Simulation summary

LaAlPb<sub>2</sub> in P-3m1 by PBEsol -> average volume per atom 29.2 Å³/atom
Nb<sub>2</sub>Mn<sub>3</sub>Rh in P6<sub>3</sub>/mmc, Cu on the Rh site (Cu<sub>Rh</sub>), 1/6 substitution by HSE06 -> near-Fermi-level density of states (DOS, window half-width ≈ 0.4 eV) 0.604 states/eV per atom
WIr<sub>3</sub>, (100) thin film, thickness ≈ 9 Å, indexed as {0001} in the underlying hexagonal cell, Co substituted for the outermost Ir by HSE06 -> near-Fermi-level density of states (DOS, window half-width ≈ 0.2 eV) 0.394 states/eV per atom, degree of spin polarisation around E<sub>F</sub> -12.72 %, maximum spin magnetic moment on a single atom 2.062 μB
Hf<sub>2</sub>NbB<sub>6</sub> in P6/mmm by PBEsol -> average volume per atom 9.5 Å³/atom
BaNi4O8 in R-3m, Si substituting for O (site 1 of 2), 1 in 16 by r²SCAN (remark: doubtful: a label or description may not fit the structure that was computed) -> energy of substitution -3.22 eV
CdZn<sub>4</sub>S<sub>2</sub>Te<sub>3</sub> in Cm, (010) slab, 8.3-Å-thick slab by WC -> computed energy band gap 2.07 eV
AlB2-type MnB<sub>2</sub>, Cu on the Mn site (Cu<sub>Mn</sub>), 1/8 substitution by r²SCAN -> energy of substitution 2.61 eV
K<sub>2</sub>CdSn in Cmcm, neutral Sn on the Cd site (Sn<sub>Cd</sub>), 32-atom supercell, referenced to the pure elements by PBEsol (remark: doubtful: it includes the strain energy of another functional's geometry) -> defect formation energy 0.29 eV
PtPdTe<sub>3</sub>S in P3m1, freestanding sheet, number of layers: 2 by rev-vdW-DF2 (remark: doubtful) -> work function Φ 4.56 eV
Mg<sub>5</sub>Zr<sub>4</sub> in I4/mmm, (101) slab, 7.6-Å-thick slab by r²SCAN -> computed energy band gap 0.00 eV
Ca<sub>5</sub>NbN<sub>4</sub>F<sub>2</sub> in Amm2 by optPBE-vdW -> near-Fermi-level density of states (DOS, window half-width ≈ 0.4 eV) 0.201 states/eV per atom
TiMo<sub>3</sub>C<sub>2</sub>N<sub>2</sub> in P3m1 by r²SCAN -> near-Fermi-level density of states (DOS, window half-width ≈ 0.4 eV) 0.330 states/eV per atom, degree of spin polarisation around E<sub>F</sub> -7.43 %, maximum spin magnetic moment on a single atom 0.468 μB
Bi<sub>2</sub>SeO<sub>6</sub> in Ccce, (110) slab, 5.3-Å-thick slab by HISS+SOC -> E<sub>vac</sub> − E<sub>VBM</sub> 7.69 eV
Ag<sub>2</sub>InSbSe<sub>4</sub> in Aem2 by HSE06 -> average volume per atom 28.9 Å³/atom
CdPbAsP in Cc, (010) slab, 8.6-Å-thick slab by PBEsol -> surface energy σ 0.52 J/m²
Ta<sub>2</sub>NbWCo<sub>8</sub> in P3m1, neutral W on the Ta site (W<sub>Ta</sub>) (next to 12 Co, 3 Ta and 1 W), calculated in a cell of 36 atoms by vdW-DF-cx -> near-Fermi-level density of states (DOS, window half-width ≈ 0.4 eV) 1.534 states/eV per atom, degree of spin polarisation around E<sub>F</sub> -10.28 %, net magnetic moment of the simulation cell (spin only) 14.26 μB, maximum spin magnetic moment on a single atom 0.963 μB
In<sub>2</sub>Ga<sub>3</sub>As<sub>2</sub>Sb<sub>3</sub> in Imm2 by HISS -> computed direct band gap 0.580 eV
NiCu<sub>3</sub>Al in R3m by PBEsol -> near-Fermi-level density of states (DOS, window half-width ≈ 0.2 eV) 0.546 states/eV per atom, G<sub>VRH</sub> 60.90 GPa, E<sub>VRH</sub> 161.7 GPa, C<sub>11</sub> 247.8 GPa, C<sub>12</sub> 117.7 GPa, C<sub>13</sub> 97.22 GPa
Hf<sub>3</sub>Zr<sub>3</sub>GaBi<sub>2</sub> in P-62m, (10-10) slab, 6.6-Å-thick slab by r²SCAN -> work function Φ 3.74 eV
MgZnSiGeP<sub>4</sub> in I-4 by SCAN+rVV10 -> heat of formation -0.37 eV per atom
Cs2MoOF5 in I4mm, (100) surface, 9.7 Å film by HSE06 -> total magnetic moment per atom 0.11 μB/atom
BaPd<sub>2</sub>Ag<sub>4</sub> in I4/mmm, (100) slab, 3.5-Å-thick slab by HSE06 -> computed energy band gap 0.00 eV
Ga<sub>7</sub>P<sub>3</sub>Sb<sub>4</sub> in Cm, neutral Ga vacancy (V<sub>Ga</sub>) (site 7 of 7), 42-atom supercell, referenced to the pure elements by r²SCAN -> defect formation energy 1.68 eV
Ba<sub>2</sub>Se<sub>3</sub> in Cmc2<sub>1</sub>, neutral Se vacancy (V<sub>Se</sub>) (site 3 of 3), 30-atom cell, Se-rich growth conditions by PBEsol -> defect formation energy 0.58 eV